Simulation summary

YIn$_6$ (P4/nbm) | DFT-r2SCAN | lattice parameter a 6.630 Å | unit-cell parameter c 8.398 Å | crystallographic density D$_x$ 6.997 g/cm^3 | average nearest-neighbor distance 2.927 Å | minimum atomic pair distance r$_{min}$ 2.706 Å
Mn$_3$Co$_4$Al (I4/mmm), Ga at the Al position ($\mathrm{Ga_{Al}}$), site fraction 1/4 | PBEsol+DMFT | largest paramagnetic-state d-shell local moment at long times 3.297 Bohr magnetons | largest equal-time local magnetic moment of any d shell 3.507 Bohr magnetons
(11$\bar{2}$0)-oriented HfZrSbAs surface (P$\bar{3}$m1), 7.7-Å-thick slab | DFT-HSE06 (remark: doubtful: it includes the strain energy of another functional's geometry) | surface formation energy 1.48 J/m2
Hf$_3$ZrN$_4$ (C2/c) | DFT-PBEsol | cell volume per atom 11.4 A^3/atom
SrNa$_2$SeS (C2/m) | DFT-PBEsol | average distance d$_{avg}$ from S to the 7 nearest atoms 2.922 Å | average distance d$_{avg}$ from Se to the 7 nearest atoms 2.965 Å
CuCd$_2$GaTe$_3$S (Cm) | PET-OMat-S (machine-learned potential) | Voigt–Reuss–Hill shear modulus 18.27 GPa | Hill-averaged Young's modulus 48.15 GPa | max. Γ phonon freq. (computed cell) 265.5 cm-1 | mixing energy relative to CuCd$_2$GaTe$_4$ and CuCd$_2$GaS$_4$ in the I$\bar{4}$2m structure 19.97 meV/atom | polycrystalline Poisson's ratio ν (Hill average) 0.318 | speed of sound (longitudinal, polycrystalline) 3.541 km s⁻¹
Mg$_2$Pt$_4$AlSi$_3$ (P$\bar{4}$m2), neutral Pt vacancy ($\mathrm{V_{Pt}}$) (site 1 of 3), 40 atoms per supercell | DFT-PBEsol | mean density of states in a window of roughly ±0.4 eV centred on E$_F$ 0.418 states/eV per atom
HfZr$_5$N$_5$ (P$\bar{1}$), Nb at the Zr position ($\mathrm{Nb_{Zr}}$) (site 3 of 3), site fraction 1/15 | DFT-PBEsol | mean density of states in a window of roughly ±0.4 eV centred on E$_F$ 0.381 states/eV per atom
BGO (bismuth orthogermanate), Ti at the Bi position ($\mathrm{Ti_{Bi}}$), site fraction 1/8 | DFT-r2SCAN | substitutional energy -3.02 eV
MnNi5Sb (P4/mmm) | DFT-r2SCAN | mean density of states in a window of roughly ±0.4 eV centred on E$_F$ 0.614 states/eV per atom | spin polarization near E$_F$ -10.71 % | largest local magnetic moment (spin contribution) 3.683 Bohr magnetons
B27 titanium monosilicide, Sb at the Ti position ($\mathrm{Sb_{Ti}}$), site fraction 1/16 | TM | mean density of states in a window of roughly ±0.4 eV centred on E$_F$ 0.480 states/eV per atom
HfRh$_2$Al$_5$ (I4/mmm), neutral Rh vacancy ($\mathrm{V_{Rh}}$), relative to the pure elements, supercell of 40 atoms | DFT-HSE06 (remark: doubtful: it includes the strain energy of another functional's geometry) | formation energy E$_f$ 2.51 eV
Na$_2$PbMnBr$_6$ (R3), neutral Pb antisite on the Br site ($\mathrm{Pb_{Br}}$) (site 2 of 2), relative to the pure elements, supercell of 30 atoms | DFT-PBEsol | formation energy E$_f$ 3.88 eV
(010)-oriented Ba$_3$LaS$_4$ surface (P2/c), 8.7-Å-thick slab | vdW-DF2 (remark: doubtful: it includes the strain energy of another functional's geometry) | surface formation energy 0.79 J/m2
Mg$_4$Pd$_2$Sn$_5$ (P2/m), Ga at the Sn position ($\mathrm{Ga_{Sn}}$) (site 2 of 3), site fraction 1/15 | DFT-r2SCAN | mean density of states in a window of roughly ±0.4 eV centred on E$_F$ 0.348 states/eV per atom
La$_2$YLu$_3$O$_9$ (P3m1) | DD-PBE0 | theoretical max. energy gap near E$_F$ 5.997 eV | theoretical HOMO-LUMO energy gap ΔE$_{HL}$ 5.997 eV
Sc4Au3Ge (R-3m) | r²SCAN+SOC (remark: doubtful: it includes the strain energy of another functional's geometry) | heat of formation -0.87 eV per atom
(10$\bar{1}$0)-oriented Y$_3$NiAl$_3$Ge$_2$ surface (P$\bar{6}$2m), 6.0-Å-thick slab | DFT-PBEsol | surface formation energy 1.33 J/m2
NiS$_6$F$_2$ (C2/m), Cl at the F position ($\mathrm{Cl_{F}}$), site fraction 1/8 | DFT-HSE06 | theoretical max. energy gap near E$_F$ 2.612 eV | theoretical HOMO-LUMO energy gap ΔE$_{HL}$ 2.612 eV
SrScAgTe$_3$ (P2$_1$/m), Cu at the Ag position ($\mathrm{Cu_{Ag}}$), site fraction 1/4 | DFT-r2SCAN | theoretical max. energy gap near E$_F$ 0.589 eV | theoretical HOMO-LUMO energy gap ΔE$_{HL}$ 0.589 eV
Bi2Se3O10 (C2/c), As substituting for Se (3-fold site), 1 in 6 | DFT-r2SCAN | theoretical max. energy gap near E$_F$ 2.411 eV | theoretical HOMO-LUMO energy gap ΔE$_{HL}$ 1.194 eV
rhenium ditelluride (ReTe$_2$) (Pa$\bar{3}$), (001) facet, 9.8-Å-thick slab | vdW-DF2 | E$_{vac}$ − E$_F$ 4.65 eV
La4NiPt3Sn2 (Cm) | DFT-r2SCAN | mean density of states in a window of roughly ±0.4 eV centred on E$_F$ 0.619 states/eV per atom | mixing energy relative to La$_2$Ni$_2$Sn and La$_2$Pt$_2$Sn in the Cmmm structure -8.879 meV/atom
Zr2Pt2GaBi (I-42d), (110) surface, 6.7 Å film | MS0 | E$_{vac}$ − E$_F$ 4.01 eV